α-quartz SiO2, Ga replacing Si adjacent to B replacing Si, charge -1, spin 1/2, about C1 symmetry, nucleus: Ga with 4 O at 1.78 to 1.91 Å, part of the defect, 1.91 Å from the atom with the most spin by HSE06 (remark: the isotropic part lacks core polarization) => ⁶⁹Ga principal hyperfine coupling constant (smallest in magnitude) -72.8 MHz, middle principal value of A(⁶⁹Ga) by magnitude -77.1 MHz, gallium-69 hyperfine parameter along the principal axis of strongest coupling -79.6 MHz
the gas-phase dissociation SbCl2(NHMe)⁺ → SbCl2⁺ + NHMe by ωB97M-V//ωB97X-D3(BJ) (remark: not checked against measurements; the ion is at best metastable) => dissociation energy at 0 K 2.29 eV
InGaZnO4 (amorphous), O atom (neighbours Ga at 1.94 Å (which has 5 O), In at 2.08 Å (6 O), Zn at 2.12 Å (5 O), In at 2.39 Å (6 O); 2.18 Å from the defect) at an O vacancy (charge +2; the missing O was bonded to 1 In and 3 Zn; nearest metals Zn at 2.0 Å, Zn at 2.1 Å, In at 2.3 Å, Zn at 2.6 Å and In at 3.2 Å) by HSE06 ΔSCF on r2SCAN geometries (remark: not checked against measurements; a learned potential made the glass; without the cell's charged background, about 0.2 eV higher per unit of positive charge) => O 1s BE shift vs. mean O BE of the defect-free film 0.15 eV
isolated nickel adatom on a two-layer pseudomorphic nickel film on the (111) surface of copper by transition-state theory on r2SCAN+rVV10 with PBEsol's prefactor (remark: not checked against measurements; the added element's arrangement is assumed) => surface-diffusion hop rate per path, lowest-barrier direction, 25 °C 9.2e+10 s⁻¹
Ta (space group No. 229), constant hydrostatic P = 4 GPa, tension ∥ [100], other σij relaxed, σ and ε referenced to the state under P alone by r2SCAN (remark: not checked against measurements) => ideal strength in tension (first peak of the true stress vs. strain curve) 14.8 GPa, critical engineering strain εc at peak tensile stress 16.5 %
CoSi2(111) (bare, Si-Co-Si termination), surface Si atom (bonded to 3 Co and 2 Si, and to O of the adsorbate; level with the adsorbate-free surface's top heavy atom; one of 2 alike) beside intact adsorbed Si(OEt)4, coverage 0.91 × 10¹⁴ cm⁻² by RPBE ΔSCF on r2SCAN+rVV10 geometries (remark: its lab check passed, but had no case like this) => Si 2p3/2 core-electron binding energy (CEBE) from EF on a scale anchored to one measured line 99.79 eV, ΔEB(Si 2p3/2) relative to the substrate line 0.29 eV
clean Mo(110), reaction [C5H13O2Si]* + Mo(PhEt)2 → [C5H13O2Si]Mo(PhEt)* + PhEt (Mo(PhEt)2 = bis(ethylbenzene)molybdenum) at a full inhibitor layer of trimethoxy(propyl)silane (bound by Si(nPr)(OMe)3 → SiC5H13O2* + CH2O* + ½ H2; 2.0 per nm²), 1.54 nm² surface unit cell by r2SCAN+rVV10 (remark: not checked against measurements) => overall reaction energy, separated reactants to separated products 0.81 eV
electron attachment to an isolated SnF(OH)3 molecule with dissociation into neutral SnF(OH)2 and the OH⁻ anion by r2SCAN-D4//ωB97X-D3(BJ) (remark: not checked against measurements) => 0 K thermochemical threshold energy 1.89 eV
amorphous HfO2 with 6.7 OH per nm², surface O atom (bonded to 2 H and Hf; donating an H bond to O; 1.0 Å below the adsorbate-free surface's top heavy atom) beside reacted HF (split into F (on Hf) and H (on O)), coverage 0.84 per nm² by r2SCAN on r2SCAN+rVV10 geometries (remark: one small patch, and a learned potential made the glass; other products may be lower) => Bader effective charge of oxygen in the ground state -1.28 e, q_Bader(O) with the core hole (hole charge included) -0.96 e
La,Ti-codoped polar orthorhombic (Pca2_1) Hf0.5Zr0.5O2 with La on 12.5% and Ti on 6.25% of the cation sites and compensating vacancies on 3.12% of the O sites, 0 GPa, Hf13Zr13La4Ti2O62 quasirandom supercell, single configuration by r2SCAN+rVV10 => average Bader charge per La atom 2.15 e, average Bader charge per Hf atom 2.72 e, average Bader charge per Zr atom 2.67 e, average Bader charge per Ti atom 2.31 e, average Bader charge per O atom -1.34 e
gas-phase dissociative electron attachment e⁻ + In(CH2SiMe3)Cl2 → In(CH2SiMe3)Cl⁻ + Cl by ωB97M-V//ωB97X-D3(BJ) (remark: not checked against measurements) => 0 K thermochemical threshold energy 1.66 eV
hydroxylated α-Al2O3(0001) surface with 15.3 bridging OH groups per nm², Al atom (in C4H10Al; bonded to 2 C, and to 2 O of the surface) of the adsorbed product of the step O-H* + AlEt3 → O-AlEt2* + C2H6, coverage 0.73 × 10¹⁴ cm⁻² by PBEsol ΔSCF on r2SCAN+rVV10 geometries (remark: its lab check passed, but had no case like this; the product may have lower forms) => ΔEB(Al 2p3/2) relative to the substrate line -0.34 eV
β-Si3N4 (0001) with surface densities of 6.0 nm⁻² for NH2 and 6.0 nm⁻² for NH, N atom (in C4H13N2Si; bonded to 2 C and Si; one of 2 alike) of the adsorbed product of the step N-H* + SiH(NMe2)3 → N-SiH(NMe2)2* + HNMe2, coverage 0.67 × 10¹⁴ cm⁻² by r2SCAN+rVV10 (remark: the product may have lower forms) => nitrogen–carbon bond length 1.45 Å, nitrogen–silicon bond length 1.72 Å, z − z(top heavy atom of the adsorbate-free surface) 2.6 Å
the reaction HF* → F* + H* on Rh(111) precovered with 13.9 F per nm², 1.01 nm² cell by harmonic transition-state theory on optB88-vdW//rev-vdW-DF2 (remark: the same calculation in rev-vdW-DF2 missed its lab check on clean surfaces' barriers) => log10(reaction probability per collision from the gas) at 300 °C, site blocking by the layer ignored -22.7
bare Ru(0001), ordered monolayer of the carboxylic acid C11H5F17O2 (R-COOH → RCOO* + ½ H2, R = 1H,1H,2H,2H-perfluorodecyl) by optB88-vdW on rev-vdW-DF2 geometries (remark: not checked against measurements; a small difference, which magnifies errors) => grafting energy per additional molecule between grafting densities of 2.27 and 2.65 nm⁻² (negative = favourable) -3.7 eV, grafting energy per additional molecule between grafting densities of 2.65 and 3.17 nm⁻² (negative = favourable) -2.6 eV
2H-AlN, N vacancy adjacent to the Al vacancy, lowest-energy configuration for each charge state by r2SCAN (remark: not checked against measurements) => ε(2−/1−) − Ev 2.01 eV, ∂(ε(-1/-2) − E_VBM)/∂P -17 meV/GPa, shift per unit pressure of the (-1/-2) trap depth measured from the conduction band edge, EC − ET 59 meV/GPa